Computed values

1. clean Pt(111) surface, C atom (in C9H9O3Ru; bonded to O and Ru) of the adsorbed product of the step Ru(dmbd)(CO)3 → C9H9O3Ru* + H* (Ru(dmbd)(CO)3 dissociates at a C-H bond of one of the diene's methyls; dmbd = 2,3-dimethylbutadiene), coverage 0.94 per nm²: r2SCAN on r2SCAN+rVV10 geometries (remark: the program warned about the relaxation's electronic state; the product may have lower forms) Q_Bader of C (ground state) 1.04 e, Bader charge of C with the core hole (hole charge included) 0.40 e, increase in the adsorbate's Bader electron population with the core hole (an overestimate of the charge transfer) 0.90
2. α-cristobalite SiO2(101) with 4.9 single silanols per nm², C atom (in C9H24HfN3O3; bonded to 3 H and N; one of 3 alike) of the adsorbed product of the step O-Hf(NEtMe)3* + O3 → O-Hf(NEtMe)2(NMeCHMe-OOOH)* (earlier: Hf(NEtMe)4 binds at O-H and loses NEtMe as HNEtMe), coverage 0.61 per nm²: r2SCAN on r2SCAN+rVV10 geometries (remark: the product may have lower forms) Q_Bader of C (ground state) 0.41 e, Bader charge of C with the core hole (hole charge included) -0.76 e, increase in the adsorbate's Bader electron population with the core hole (an overestimate of the charge transfer) 0.08, peak-to-peak variation of the initial-state carbon 1s shift among like atoms 0.40 eV
3. pristine monoclinic ZrO₂(1̄11), C atom (bonded to 3 H and N, and to Zr of the surface) of intact adsorbed HfCp(NMe2)3, coverage 0.75 per nm²: r2SCAN on r2SCAN+rVV10 geometries Q_Bader of C (ground state) 0.30 e, Bader charge of C with the core hole (hole charge included) -0.78 e, increase in the adsorbate's Bader electron population with the core hole (an overestimate of the charge transfer) 0.16
4. hydroxylated α-Al2O3(0001), with 15.3 bridging OH per nm², C atom (in C2F3O2; bonded to 3 F and C) of the adsorbed product of the step OH* + CF3COOH → O2CCF3* + H2O, coverage 0.73 per nm²: r2SCAN on r2SCAN+rVV10 geometries (remark: the product may have lower forms) Q_Bader of C (ground state) 1.84 e, Bader charge of C with the core hole (hole charge included) 0.94 e, increase in the adsorbate's Bader electron population with the core hole (an overestimate of the charge transfer) 0.11
5. hydroxylated wurtzite ZnO(0001) (5.6 bridging OH/nm²), C atom (in C2H6In; bonded to 3 H and In; one of 2 alike) of the adsorbed product of the step O-H* + InMe3 → O-InMe2* + CH4, coverage 0.92 per nm²: r2SCAN on r2SCAN+rVV10 geometries (remark: the slab has an unscreened polarization field; the product may have lower forms) Q_Bader of C (ground state) -0.35 e, Bader charge of C with the core hole (hole charge included) -1.17 e, increase in the adsorbate's Bader electron population with the core hole (an overestimate of the charge transfer) 0.16
6. bare monoclinic HfO2(-111), C atom (in C6H16NSi; bonded to 3 H and C; one of 4 alike) of reacted SiH3(NiPr2) (split into C6H16NSi (on O) and H (on Hf)), coverage 0.76 per nm²: r2SCAN on r2SCAN+rVV10 geometries (remark: other products may be lower) Q_Bader of C (ground state) 0.02 e, Bader charge of C with the core hole (hole charge included) -1.09 e, increase in the adsorbate's Bader electron population with the core hole (an overestimate of the charge transfer) 0.09, peak-to-peak variation of the initial-state carbon 1s shift among like atoms 0.26 eV
7. clean RuAl(110), C atom (bonded to 2 H, N and C) of intact adsorbed HNEtMe, coverage 1.00 per nm²: r2SCAN on r2SCAN+rVV10 geometries Q_Bader of C (ground state) 0.34 e, Bader charge of C with the core hole (hole charge included) -0.78 e, increase in the adsorbate's Bader electron population with the core hole (an overestimate of the charge transfer) 0.39
8. clean W(110) surface, C atom (in C8H13Pt; bonded to H and 2 C, and to 2 W of the surface; one of 2 alike) of reacted Pt(MeCp)Me3 (split into C8H13Pt (on W) and CH3 (on W)), coverage 0.88 per nm²: r2SCAN on r2SCAN+rVV10 geometries (remark: other products may be lower) Q_Bader of C (ground state) -0.40 e, Bader charge of C with the core hole (hole charge included) -1.20 e, increase in the adsorbate's Bader electron population with the core hole (an overestimate of the charge transfer) 0.83, peak-to-peak variation of the initial-state carbon 1s shift among like atoms 0.08 eV